ScTaAl2 in Pmn21, +2% biaxial strain in the (001) plane
functional: PBEsol
d_max from Ta to its first coordination shell: 2.953 Å
(001) out-of-plane strain: -2.078 %

NbTaV2O8 in Pm, +1.5% biaxial strain in the (001) plane
functional: PBE
d_max from Ta to its first coordination shell: 2.158 Å
(001) out-of-plane strain: -1.746 %

VTaTi2Si4 in Pmmm, no. 47
functional: r2SCAN
d_max from Ta to its first coordination shell: 2.912 Å

M′-type neodymium orthotantalate, -1% biaxial strain in the (010) plane
functional: PBEsol
d_max from Ta to its first coordination shell: 2.158 Å
(010) out-of-plane strain: 1.022 %

ordered Ta0.6Nb0.4C in C2/m, no. 12, -2.4% biaxial strain in the (010) plane
functional: PBEsol
d_max from Ta to its first coordination shell: 2.213 Å
(010) out-of-plane strain: 1.620 %

NbTaHf2C4 in C2/m, no. 12, +1.5% biaxial strain in the (001) plane
functional: r2SCAN
d_max from Ta to its first coordination shell: 2.271 Å
(001) out-of-plane strain: -0.708 %

Al3CoTaTi in Amm2, no. 38, +1.5% biaxial strain in the (010) plane
functional: r2SCAN
d_max from Ta to its first coordination shell: 3.030 Å
(010) out-of-plane strain: -1.446 %

TiTa2ZrSi4 in Pmmm, no. 47, at 4.5 GPa
functional: PBEsol
d_max from Ta to its first coordination shell: 2.992 Å
relative volume variation: -2.723 %

Ta2ScYO8 in P2, no. 3, -0.8% biaxial strain in the (001) plane
functional: PBEsol
d_max from Ta to its first coordination shell: 2.176 Å
(001) out-of-plane strain: 0.541 %

W2NbTaSe8 in Pmm2, no. 25, -1.2% biaxial strain in the (010) plane
functional: r2SCAN+D3(BJ)
d_max from Ta to its first coordination shell: 2.572 Å
(010) out-of-plane strain: 0.444 %

ordered Ta0.5Nb0.5P in Pc, no. 7, +1% biaxial strain in the (001) plane
functional: PBEsol
d_max from Ta to its first coordination shell: 2.536 Å
(001) out-of-plane strain: -0.996 %

Ta3NaO8 in Pmmn, no. 59, +2.4% uniaxial strain along [010]
functional: PBEsol
d_max from Ta to its first coordination shell: 2.034 Å
average transverse strain: -0.713 %

VTaIn2O8 in Amm2, no. 38, -2.4% uniaxial strain along [010]
functional: PBEsol
d_max from Ta to its first coordination shell: 1.891 Å
average transverse strain: 1.130 %

1T'-TaTe2 in C2/m, -2% uniaxial strain along [100]
functional: PBE+D3(BJ)
d_max from Ta to its first coordination shell: 2.891 Å
average transverse strain: 0.462 %

Nb5TaP6 in Imm2, no. 44, -2.4% biaxial strain in the (010) plane
functional: PBE
d_max from Ta to its first coordination shell: 2.532 Å
(010) out-of-plane strain: 2.094 %

MoTaW12 in P-1, no. 2
functional: r2SCAN
d_max from Ta to its first coordination shell: 2.775 Å

WVTaN3 in Amm2, no. 38, +1.2% uniaxial strain along [001]
functional: r2SCAN
d_max from Ta to its first coordination shell: 2.194 Å
average transverse strain: -0.238 %

ordered Ta0.5Nb0.5C in C2/m, no. 12, +0.8% uniaxial strain along [001]
functional: r2SCAN
d_max from Ta to its first coordination shell: 2.240 Å
average transverse strain: -0.196 %

Ti2TaNb3N6 in Cm, +2.4% biaxial strain in the (100) plane
functional: PBE
d_max from Ta to its first coordination shell: 2.253 Å
(100) out-of-plane strain: -0.998 %

Mo2NbTaAs4 in Pm, no. 6, -1.2% biaxial strain in the (001) plane
functional: PBE
d_max from Ta to its first coordination shell: 2.778 Å
(001) out-of-plane strain: 1.191 %

Ta2LiAgO6 in Cmmm, no. 65, at 6 GPa
functional: PBE
d_max from Ta to its first coordination shell: 1.992 Å
relative volume variation: -3.514 %

V2HfTa2C5 in Immm, -1.6% biaxial strain in the (010) plane
functional: r2SCAN
d_max from Ta to its first coordination shell: 2.227 Å
(010) out-of-plane strain: 0.626 %

VNb2TaO10 in Pm, no. 6, at 3 GPa
functional: r2SCAN
d_max from Ta to its first coordination shell: 2.152 Å
relative volume variation: -5.080 %

ordered Ta0.25Nb0.75Bi in Pmm2, no. 25, at 6 GPa
functional: PBE
d_max from Ta to its first coordination shell: 2.853 Å
relative volume variation: -4.774 %

WTa in P2/m, no. 10, +1% uniaxial strain along [100]
functional: r2SCAN
d_max from Ta to its first coordination shell: 3.337 Å
average transverse strain: -0.366 %

WTaN2 in Pmm2, no. 25, +3% biaxial strain in the (010) plane
functional: PBE
d_max from Ta to its first coordination shell: 2.284 Å
(010) out-of-plane strain: -1.678 %

Ta2NbN3 in Imm2
functional: r2SCAN
d_max from Ta to its first coordination shell: 2.169 Å

NbTa2C3 in C2/m, no. 12, +2.4% uniaxial strain along [001]
functional: PBE
d_max from Ta to its first coordination shell: 2.266 Å
average transverse strain: -0.558 %

TaNb7N8 in Pmm2, +3% uniaxial strain along [010]
functional: r2SCAN
d_max from Ta to its first coordination shell: 2.222 Å
average transverse strain: -0.533 %

NbTaO5 in Pmc2_1, no. 26, +1.5% uniaxial strain along [010]
functional: PBE
d_max from Ta to its first coordination shell: 2.078 Å
average transverse strain: -0.219 %

Ta3CN2 in Imm2
functional: PBEsol
d_max from Ta to its first coordination shell: 2.182 Å

Ta6CN2 in C2/m, no. 12, +2.4% biaxial strain in the (001) plane
functional: r2SCAN
d_max from Ta to its first coordination shell: 2.201 Å
(001) out-of-plane strain: -2.554 %